First-principles data

According to SCAN, cubic MnCo3 [Pm-3m, #221] (remark: doubtful: it includes the strain energy of another functional's geometry) has a formation energy of 0.08 eV per atom. At the GGA-PBE level, tetragonal SrAl2Ga2 [I4/mmm, #139] shows a formation energy of -0.35 eV per atom. According to AM05, monoclinic Tl2ZnI2Cl2 [P2_1, #4] has a formation energy of -1.04 eV per atom. According to r²SCAN, hexagonal W3Pd3Si2Ge [P-6, #174] (remark: doubtful: it includes the strain energy of another functional's geometry) has a formation energy of -0.04 eV per atom. At the PET-OMAD-S (machine-learned potential) level, orthorhombic MgCd4SSe4 [Imm2, #44] shows a formation energy of -0.72 eV per atom. At the PET-OMAD-S (machine-learned potential) level, trigonal WMoPt3Al7 [P312, #149] shows a formation energy of -0.39 eV per atom. According to r²SCAN+D3(BJ), a sheet of Sb2Se2Te [R3m] (1 layer) (remark: doubtful: it includes the strain energy of another functional's geometry) has a formation energy of -0.17 eV per atom. At the GGA-PBEsol level, rock-salt MgTe shows a formation energy of -0.83 eV per atom. Experiment gives MgTe (wurtzite (B4), P63mc) a formation enthalpy of -208 kJ/mol (298 K).